1. Ge₃PbSSeTe₂ in Pm: rev-vdW-DF2 energy of mixing from PbGe3SSe3 and PbGe3STe3 in the Pm structure -8.203 meV/atom
2. S₂Ti in Pca2₁, (010) slab, 11.8 Å thin film: DFT (PBE) surface energy 0.27 J/m2
3. C₆NbTa₅ in C2/m: PET-OMAD-S (machine-learned potential) volume 11.0 Å³/atom
4. S₅Se₃Sn₄ in P3m1, free-standing 2D crystal, 1-layer: PBE+D3(BJ) mean distance to the nearest neighbour 2.621 Å, height between the outermost atoms 3.099 Å, lattice constant a 7.451 Å
5. Al₂CO in P6̄m2: r2SCAN meta-GGA lattice constant a 3.443 Å, lattice constant c 4.052 Å
6. AsGaP₂Se₆ in R3, free-standing 2D crystal, number of layers: 4: HSE06@PBE calculated smallest direct gap 1.467 eV
7. Si₆TaW₂ in C2/m, Mn-for-W substitution (Mn(W)), 1 out of 6: DFT (PBE) lattice constant a 8.567 Å, lattice constant b 3.219 Å, lattice constant c 9.744 Å, mean distance from the doped site to its 10 nearest neighbours 2.596 Å, change in volume per atom -1.415 %
8. CrMoN₆W₄ in P1: DFT (PBEsol) (remark: doubtful: it includes the strain energy of another functional's geometry) energy of mixing from W2MoN3 and W2CrN3 in the Cm structure -2.538 meV/atom
9. AlAs₅Ga₅P in Pm, Ge-for-Ga substitution (Ge(Ga)) (site 1 of 5), 1 out of 10: PET-OMat-S (machine-learned potential) substitution energy 1.00 eV
10. Mo₃W in P4/mmm, (110) slab, 9.0 Å thin film: revPBE density of states within about 0.2 eV of the Fermi level 0.912 states/eV per atom
11. MnNbSi in P6̄2m: PW91 density of states within about 0.4 eV of the Fermi level 0.729 states/eV per atom, spin polarisation near the Fermi level 21.00 %, largest spin moment on one atom 0.687 μB
12. CoRu in R3̄m, (112̄0) slab, 5.2 Å thin film: SevenNet-l3i5 (machine-learned potential) surface energy 2.97 J/m2
13. stannite Cu₂HgSe₄Sn, Mn-for-Cu substitution (Mn(Cu)), with 12.5% manganese: r2SCAN meta-GGA (remark: doubtful: the moment doesn't fit the electron count, so bands are partly filled on this k-mesh) net spin moment of the cell 4.488 μB, largest spin moment on one atom 4.244 μB
14. zincblende CdSe, neutral Se vacancy (V(Se)), periodic cell with 32 atoms: DFT (PBE) calculated widest gap near the Fermi level 1.258 eV, calculated gap between filled and empty levels 1.258 eV; vs experiment: undoped CdSe (sphalerite, F-43m): band gap 1.7 eV (300 K, direct)
15. Cd₄S₂SeTe in I4̄2m: DFT (PBEsol) hole mass (harmonic mean over directions) 0.177 m_e, shear modulus (Hill average) 15.50 GPa, Young's modulus (Hill average) 42.39 GPa, highest zone-centre vibration of the computed cell 267.1 cm⁻¹, energy of mixing from Cd2SSe and Cd2STe in the P-4m2 structure 1.015 meV/atom, Poisson's ratio (Hill average) 0.367
16. NiO₄W in P2/c, (001) slab, 7.4 Å thin film: DFT (PBEsol) ionization energy 6.26 eV
17. NbO₁₀TaV₂ in P4, Cl-for-O substitution (Cl(O)) (site 4 of 4), 1 out of 20: DFT (PBEsol) substitution energy 2.12 eV
18. Bi₂Sb₄Te₉ in Cm, free-standing 2D crystal, number of layers: 2: r2SCAN+D3(BJ) (remark: doubtful) ionization energy 5.02 eV
19. L12 Au₃Pt, (111) slab, 4.7 Å thin film: DFT (PBEsol) (remark: doubtful: the k-mesh, or the interpolation on it, may be too coarse) density of states within about 0.2 eV of the Fermi level 0.562 states/eV per atom
20. NNb, (112̄0)-oriented slab, ~8 Å thick, outermost Nb replaced by Zr: r2SCAN+SOC work function 3.75 eV
21. BaCaSi₄ in C222₁: PET-MAD-S 1.6 (machine-learned potential) energy of formation -0.40 eV/atom
22. LuFeVO4 in R3m: DFT (PBE) lattice constant a 3.386 Å, lattice constant c 26.00 Å
23. CdO₆V₂ in C2/m, (010) slab, 7.2 Å thin film: r2SCAN meta-GGA ionization energy 7.77 eV
24. Ge₃SeSn₂Te₄ in Cm, (010) slab, 6.3 Å thin film: DFT (PBEsol) (remark: doubtful: the k-mesh, or the interpolation on it, may be too coarse) electron affinity 4.24 eV
25. GeSiW in I4mm, Nb-for-W substitution (Nb(W)), 1 out of 9: DFT (PBE) (remark: doubtful: it includes the strain energy of another functional's geometry) substitution energy -0.87 eV
26. HMo in P4₂/mmc, F-for-H substitution (F(H)), with 12.5% fluorine: DFT (PBE) lattice constant a 3.032 Å, lattice constant c 4.413 Å, mean distance from the doped site to its 4 nearest neighbours 2.087 Å, change in volume per atom 6.682 %
27. GaSe, free-standing 2D crystal: PBEsol+D3(BJ) electron affinity 3.90 eV
28. alpha-cristobalite O₂Si in P4₁2₁2, (100) slab, 7.6 Å thin film: MACE-MPA-0 (machine-learned potential) surface energy 0.52 J/m2; vs experiment: O2Si (amorphous): mean surface energy 0.27 J/m² (surface enthalpy)
29. Cs2SnI6 in Fm-3m, (111) surface, 7.0 Å film: DFT (PBEsol) ionization energy 5.80 eV; vs experiment: Cs2SnI6 (Fm-3m): ionisation energy 5.92 eV (approximate value, X-ray photoelectron spectroscopy)
30. BaSnF6 in R-3, (11-20) surface, 3.8 Å film: DFT (PBE) calculated smallest direct gap 5.601 eV
31. C₃GeSi₃Sn in P3m1, (112̄0) slab, 8.4 Å thin film: PET-OMat-S (machine-learned potential) surface energy 0.98 J/m2
32. CHf₂N₂Zr in Imm2: SevenNet-0 (machine-learned potential) bulk modulus 242 GPa